Calculated properties

BaMgO<sub>2</sub> (space group P3<sub>1</sub>21, No. 152); HSE06; computed min. direct gap 4.82 eV
Zr2Co2Ga3Al7 (space group Pmm2); r2SCAN; computed energy gap 0.0 eV
Fe<sub>3</sub>Al<sub>13</sub> (space group R3c, No. 161); r2SCAN; computed energy gap 0.0 eV
BiF5 (space group Cmc21), (010) surface; r2SCAN+rVV10 (remark: the crystal distorts in a learned potential); ionization potential (semilocal DFT) 10.55 eV; electron affinity E<sub>ea</sub> calculated with a semilocal XC functional 8.85 eV
CuTe<sub>2</sub>I (space group P2<sub>1</sub>/c, No. 14); r2SCAN; r2SCAN high-frequency relative permittivity 10.26
Na<sub>8</sub>HfSi<sub>6</sub>O<sub>18</sub> (space group R-3m, No. 166); r2SCAN; formation energy from the elements -2.8 eV atom⁻¹
NaSr<sub>23</sub>MnW<sub>7</sub>N<sub>32</sub>(010) surface (space group Cm, No. 8), no spin; r2SCAN (remark: perhaps lowered by a distortion); surface formation energy 1.2 J m⁻²
W<sub>18</sub>O<sub>53</sub> (space group P-1, No. 2); r2SCAN; computed energy gap 0.0 eV
NiCu26Ge3 (space group Pm); PBEsol; formation energy from the elements 0.0 eV atom⁻¹
Pt<sub>3</sub>Cd<sub>7</sub> (space group I4/mmm, No. 139); r2SCAN; formation energy from the elements -0.3 eV atom⁻¹
InNHF (space group Pca2<sub>1</sub>, No. 29); HSE06+D3; formation energy from the elements -1.0 eV atom⁻¹
Ho<sub>16</sub>Ga<sub>31</sub>Sb(11-2) surface (space group Cm, No. 8); r2SCAN; surface formation energy 1.1 J m⁻²
K<sub>2</sub>CuSc<sub>5</sub>Ta<sub>2</sub>W<sub>6</sub>O<sub>32</sub> (space group P2, No. 3); r2SCAN; modulus of rigidity (G) 47 GPa; Young's modulus (Y) 124 GPa
CoBi3 (space group P21/c), (021) surface; r2SCAN+rVV10; surface formation energy 0.4 J m⁻²
YScRh<sub>2</sub>Te<sub>2</sub> (space group P-4m2, No. 115); r2SCAN+rVV10; bulk modulus K 116 GPa
KNaAg<sub>4</sub>V<sub>2</sub>O<sub>8</sub> (space group P-1, No. 2); HSE06; computed min. direct gap 3.28 eV
NiAs-type BeSe; r2SCANh; computed energy gap 1.2 eV [measured: BeSe (F-43m): band gap 4.0 eV]
MoIr5Pt3 (space group R-3m); r2SCAN; modulus of rigidity (G) 133 GPa; Young's modulus (Y) 353 GPa
LiSn<sub>2</sub>Te<sub>3</sub>(010) surface (space group Immm, No. 71); r2SCAN+rVV10; surface formation energy 0.4 J m⁻²
RhZnAl2 (space group P4/mmm); r2SCAN; atomic volume 14 Å3/atom
Li<sub>2</sub>HgCl<sub>4</sub> (space group Fd-3m, No. 227); r2SCAN; bulk modulus K 33 GPa
Ba<sub>2</sub>Nb<sub>5</sub>O<sub>9</sub> (space group P4/mmm, No. 123); r2SCAN; γ (most stable face and termination) 1.00 J m⁻²
Y3Ni8Ge8 (space group P4/mmm), (117) surface, no spin; r2SCAN; surface formation energy 1.3 J m⁻²
antifluorite Li<sub>2</sub>Te(110) surface; r2SCAN+rVV10; surface formation energy 0.4 J m⁻²